Al2NiTa (I-4m2, no. 119), (100) face, film thickness 5.7 Å by DFT (PBE) => ⟨d_NN⟩ 2.613 angstrom, film thickness t from the outermost nuclear positions 4.011 angstrom, shortest interatomic distance d_min 2.558 angstrom
TaMoSeS3, sheet by r2SCAN meta-GGA => ⟨d_NN⟩ 2.451 angstrom, thickness d from the bottommost to the topmost atom 3.242 angstrom, unit cell dimension a 3.310 angstrom, b lattice parameter 5.734 angstrom, average distance between Se and its 3 nearest neighbours 2.573 angstrom, average distance between S and its 3 nearest neighbours 2.437 angstrom